Calculated properties

* amorphous indium-zinc oxide (1:1 In:Zn), O atom (of a hydroxyl; neighbours Zn at 1.99 Å (which has 4 O), In at 2.20 Å (6 O), In at 2.27 Å (6 O); H at 1.023 Å; 1.02 Å from the defect) at interstitial H (charge -1; as a hydroxyl; nearest metals Zn at 2.0 Å, In at 2.4 Å, In at 2.7 Å, In at 2.7 Å and In at 3.0 Å): r2SCAN ΔSCF (remark: a learned potential made the glass; metals trap two of the electrons, and in HSE06 such forms are almost never as stable as charge +1; without the cell's charged background, about 0.2 eV higher per unit of positive charge) O 1s binding energy relative to the average for oxygen in the defect-free film 0.66 eV
* TiN(001)/a-SiO2/TiN(001) MIM structure with 1.7 added oxygen atoms per nm², O atom (bonded to 2 Si at 1.62 to 1.71 Å with an angle of 96°; 2.6 Å from the defect's centre; 3.8 Å into the amorphous SiO2 from the electrode's outer plane) at interstitial O (2.0 Å into the amorphous SiO2 from the electrode's outer plane) in a stack: LAK ΔSCF on r2SCAN geometries (remark: atoms' shifts narrowly missed their lab check; one small model of the interface) change in the same atom's O 1s binding energy on introducing the defect -1.34 eV
* non-crystalline InGaZnO4 carrying 6.9 OH per nm² of surface, O atom (in Cl2HOZr; bonded to H and Zr, and to In of the surface) of the adsorbed product of the step O-ZrCl3* + H2O → O-ZrCl2(OH)* + HCl (earlier: ZrCl4 binds at O-H and loses Cl as HCl), coverage 0.86 per nm²: r2SCAN ΔSCF on r2SCAN+rVV10 geometries (remark: not checked against measurements; one small patch, and a learned potential made the glass; the surface is metastable, as it has a lower form; the product may have lower forms) ΔBE(O 1s) vs. gas-phase H2O (reference O bonded to 2 H) -3.72 eV, initial-state O 1s chemical shift referenced to O bonded to 2 H atoms in the free H2O molecule -0.49 eV, screening contribution to the O 1s binding energy shift with respect to O bound to 2 H atoms in gaseous H2O -3.23 eV
* beta-Ga2O3 (space group C2/m), substitutional Y impurity at the Ga site (YGa), charge 0, on the Ga site with 6 O at 1.94 to 2.07 Å, atom: O with 2 Ga at 1.82 Å and 1 Y at 2.14 Å, 2.1 Å from the defect: PBEsol ΔSCF on r2SCAN geometries (remark: such values missed their lab check) O 1s core-level shift relative to the same site in the perfect crystal -0.29 eV, O 1s core-level binding energy shift relative to the average over O sites in the perfect crystal -0.18 eV
* monoclinic ZrO2(-111) hydroxylated to 4.5 bridged OH groups/nm², O atom (in C2F3O2; bonded to C; accepting 2 H bonds from O) of reacted CF3COOH (split into C2F3O2 (on Zr) and H (on O)), coverage 0.75 per nm²: HSE06 ΔSCF on r2SCAN+rVV10 geometries (remark: not checked against measurements; other products may be lower) O 1s BE shift (reference: O attached to C in CF3COOH vapor) -2.40 eV
* cassiterite (SnO2), substitutional Pt impurity at the Sn site (PtSn), charge 0, atom: O with 1 Pt at 2.03 Å and 2 Sn at 2.07 Å, 2.0 Å from the defect: PBEsol ΔSCF on r2SCAN geometries (remark: such values missed their lab check) O 1s core-electron binding energy shift (ΔCEBE) relative to the pristine lattice 0.14 eV
* amorphous In-Zn oxide (In:Zn = 5:1), O atom (neighbours In at 2.11 Å (which has 5 O), In at 2.13 Å (6 O), In at 2.30 Å (5 O), In at 2.38 Å (6 O); 1.7 Å from the defect) at an O vacancy (charge +2; the missing O was bonded to 3 In; nearest metals In at 2.0 Å, In at 2.3 Å, In at 2.7 Å, In at 3.2 Å and In at 3.3 Å): r2SCAN ΔSCF (remark: not checked against measurements; a learned potential made the glass; without the cell's charged background, about 0.2 eV higher per unit of positive charge) O 1s binding energy relative to the average for oxygen in the defect-free film 0.63 eV
* bare TiN(100) surface, O atom (bonded to N, and to Ti of the surface) of intact adsorbed NO, coverage 0.86 per nm²: r2SCAN ΔSCF on r2SCAN+rVV10 geometries (remark: not checked against measurements) O 1s binding energy shift relative to O bonded to 2 H in gas-phase H2O, with the work function of the adsorbate-free surface added -5.90 eV, oxygen 1s chemical shift (initial-state part, relative to oxygen bonded to 2 H in H2O vapour, after adding the work function of the surface without adsorbates) -0.27 eV, screening contribution to the O 1s binding energy shift with respect to O bound to 2 H in gaseous H2O, with the work function of the adsorbate-free surface added -5.63 eV
* pristine Cu(111), O atom (bonded to H and C) of intact adsorbed CF3COOH, coverage 1.14 per nm²: r2SCAN ΔSCF on r2SCAN+rVV10 geometries (remark: not checked against measurements) O 1s BE shift (adsorbate-free surface WF added, ref. O bound to H and C in CF3COOH gas) -2.84 eV, initial-state part of the O 1s shift (relative to O bonded to H and C in gaseous CF3COOH, after adding the adsorbate-free surface's work function) 0.41 eV, final-state (screening) part of the O 1s shift (relative to O bonded to H and C in gaseous CF3COOH, after adding the adsorbate-free surface's work function) -3.25 eV
* non-crystalline SiO2 carrying 4.1 OH per nm² of surface, O atom (in a molecule with no bond to the surface; bonded to 2 H; accepting an H bond from O, donating an H bond to O) of intact adsorbed H2O, coverage 0.69 per nm²: r2SCAN ΔSCF on r2SCAN+rVV10 geometries (remark: not checked against measurements; one small patch, and a learned potential made the glass; the surface is metastable, as it has a lower form) ΔBE(O 1s) vs. gas-phase H2O (reference O bonded to 2 H) -0.72 eV, initial-state O 1s chemical shift referenced to O bonded to 2 H atoms in the free H2O molecule 0.75 eV, screening contribution to the O 1s binding energy shift with respect to O bound to 2 H atoms in gaseous H2O -1.47 eV
* SiO2/Si(110), O atom (bonded to 2 Si at 1.61 Å with an angle of 142°; 4.1 Å from the defect's centre; 3.6 Å into the amorphous SiO2 from the interface) at a Si dangling bond (backed by three O) (charge 0; spin moment 1 μB; 4.3 Å into the amorphous SiO2 from the interface) in a stack: PBEsol ΔSCF on HSE06 geometries (remark: atoms' shifts narrowly missed their lab check; one small model of the interface; the mean of any spin-split line) core-level shift (CLS) of O 1s from its mean binding energy inside the pristine (defect-free) amorphous SiO2 -0.14 eV
* amorphous HfO2 film on amorphous InGa3Zn2O8, O atom (bonded to 3 Hf at 2.02 to 2.29 Å; 2.1 Å from the defect's centre; 5.6 Å into the amorphous HfO2 from the interface) at an O vacancy (charge +2; 5.8 Å into the amorphous HfO2 from the interface) in a stack: r2SCAN ΔSCF on HSE06 geometries (remark: atoms' shifts narrowly missed their lab check; one small model of the interface; includes this model's interface dipole) core-level shift (CLS) of O 1s from its mean binding energy inside the pristine (defect-free) amorphous InGa3Zn2O8 -0.36 eV
* Hf0.5Zr0.5O2/SiO2/Si(001), O atom (bonded to 2 Si at 1.62 Å with an angle of 146°; 2.5 Å into the amorphous SiO2 from the Si/SiO2 interface at the channel's upper face) in a stack: r2SCAN ΔSCF on HSE06 geometries (remark: atoms' shifts narrowly missed their lab check; one small model of the interface) ΔBE(O 1s) vs. the interior mean of the a-SiO2 on the channel's top surface -0.04 eV
* pristine Rh(111), O atom (bonded to Mo, and to Rh of the surface; one of 2 alike) of intact adsorbed MoO2Cl2, coverage 1.01 per nm²: r2SCAN ΔSCF on r2SCAN+rVV10 geometries (remark: not checked against measurements; at best metastable, as a reacted form is lower) O 1s binding energy shift relative to O bonded to Mo in gas-phase MoO2Cl2 (work function of the adsorbate-free surface added) -3.33 eV, initial-state O 1s chemical shift referenced to Mo-bonded O in the free MoO2Cl2 molecule, after adding the surface's pre-adsorption work function -0.32 eV, final-state effect on the O 1s core-electron binding energy shift from O bonded to Mo in gaseous MoO2Cl2, with energy scales aligned by adding the adsorbate-free surface's work function -3.01 eV
* amorphous indium-gallium oxide (3:1 In:Ga), O atom (neighbours In at 2.04 Å (which has 5 O), In at 2.11 Å (6 O), In at 2.12 Å (6 O); 2.55 Å from the defect) at an O vacancy holding one H (charge -1; as H on metal; the missing O was bonded to 1 In and 2 Ga; nearest metals Ga at 1.7 Å, Ga at 1.9 Å, In at 2.0 Å, In at 3.2 Å and Ga at 3.2 Å): HSE06 ΔSCF on r2SCAN geometries (remark: not checked against measurements; a learned potential made the glass; it may ionize in a larger cell; metals trap two of the electrons, and in HSE06 such forms are almost never as stable as charge +1; without the cell's charged background, about 0.2 eV higher per unit of positive charge) O 1s binding energy relative to the average for oxygen in the defect-free film -0.29 eV
* HfO2 on GaAs(110), O atom (bonded to 3 Hf at 2.03 to 2.15 Å; 4.9 Å into the amorphous HfO2 from the interface) in a stack: HSE06 ΔSCF (remark: atoms' shifts narrowly missed their lab check; one small model of the interface) O 1s binding energy shift relative to the average inside the amorphous HfO2 -0.35 eV
* amorphous gallium-zinc oxide (1:2 Ga:Zn), O atom (neighbours Ga at 1.80 Å (which has 4 O), Zn at 2.02 Å (4 O), Zn at 2.02 Å (5 O)), defect-free, quenched sample 2: HSE06 ΔSCF on r2SCAN geometries (remark: not checked against measurements; a learned potential made the glass) O 1s binding energy relative to the average for oxygen in the defect-free film -0.03 eV
* HfO2/Si(001), O atom (bonded to 2 Si at 1.64 Å with an angle of 157°; 1.6 Å from the defect's centre; 0.2 Å into the Si from the interface) at a Si dangling bond (backed by two Si and one O) (charge 0; spin moment 1 μB; 0.6 Å into the Si from the interface) in a stack: PBEsol ΔSCF on HSE06 geometries (remark: atoms' shifts narrowly missed their lab check; one small model of the interface; the mean of any spin-split line; includes this model's interface dipole) core-level shift (CLS) of O 1s from its mean binding energy inside the pristine (defect-free) amorphous HfO2 0.51 eV
* monoclinic HfO2 (space group P21/c), Zr on Hf's site next to interstitial O, charge -2, atom: O with 1 Zr at 2.08 Å, 2 Hf at 2.11 to 2.17 Å and 6 O at 2.34 to 2.70 Å, part of the defect: r2SCAN ΔSCF (remark: such values missed their lab check) O 1s core-level binding energy shift relative to the average over O sites in the perfect crystal -1.53 eV, initial-state O 1s binding-energy shift with respect to the O site average in the pristine crystal -1.30 eV, screening contribution to the O 1s binding-energy shift vs. the oxygen site average in the pristine crystal -0.23 eV
* a-InGaZnO (In:Ga:Zn = 2:1:3), O atom (neighbours Zn at 1.96 Å (which has 4 O), Zn at 1.98 Å (4 O), In at 2.08 Å (5 O), In at 2.51 Å (6 O)), defect-free, quenched sample 2: HSE06 ΔSCF on r2SCAN geometries (remark: not checked against measurements; a learned potential made the glass) O 1s binding energy relative to the average for oxygen in the defect-free film -0.19 eV
* a-InGaZnO (In:Ga:Zn = 2:2:1), O atom (of a hydroxyl; neighbours In at 2.08 Å (which has 5 O), In at 2.13 Å (6 O); H at 0.991 Å; 0.99 Å from the defect) at interstitial H (charge -1; as a hydroxyl; nearest metals Ga at 2.4 Å, In at 2.6 Å, In at 2.6 Å, In at 2.6 Å and In at 2.9 Å): HSE06 ΔSCF on r2SCAN geometries (remark: a learned potential made the glass; it may ionize in a larger cell; metals trap two of the electrons, and in HSE06 such forms are almost never as stable as charge +1; without the cell's charged background, about 0.2 eV higher per unit of positive charge) O 1s binding energy relative to the average for oxygen in the defect-free film 0.46 eV
* a-InGaZnO (In:Ga:Zn = 1:3:6), O atom (neighbours Zn at 1.88 Å (which has 3 O), Zn at 1.97 Å (4 O), Zn at 1.99 Å (4 O), In at 2.25 Å (6 O); 3.62 Å from the defect) at an O vacancy holding one H (charge -1; as H on metal; the missing O was bonded to 1 In and 2 Zn; nearest metals Zn at 1.8 Å, In at 2.1 Å, Zn at 2.8 Å, Zn at 2.8 Å and Zn at 3.0 Å): HSE06 ΔSCF on r2SCAN geometries (remark: not checked against measurements; a learned potential made the glass; it may ionize in a larger cell; metals trap two of the electrons, and in HSE06 such forms are almost never as stable as charge +1; without the cell's charged background, about 0.2 eV higher per unit of positive charge) O 1s binding energy relative to the average for oxygen in the defect-free film -0.50 eV
* amorphous HfO2 film on amorphous SiO2, O atom (bonded to 1 Si at 1.64 Å and 2 Hf at 2.12 to 2.31 Å; 2.6 Å from the defect's centre; 0.2 Å into the amorphous SiO2 from the interface) at interstitial H (charge -1; 0.5 Å into the amorphous SiO2 from the interface) in a stack: r2SCAN ΔSCF on HSE06 geometries (remark: atoms' shifts narrowly missed their lab check; one small model of the interface; includes a wider rearrangement of the stack) change in the same atom's O 1s binding energy on introducing the defect 0.55 eV
* (111)-oriented CoSi2 with a bare surface ending in the atomic planes Si, Co, Si, O atom (bonded to C) of intact adsorbed CO, coverage 0.91 per nm²: PBEsol ΔSCF on r2SCAN+rVV10 geometries (remark: not checked against measurements) O 1s binding energy shift relative to O bonded to C in gas-phase CO (work function of the adsorbate-free surface added) -5.51 eV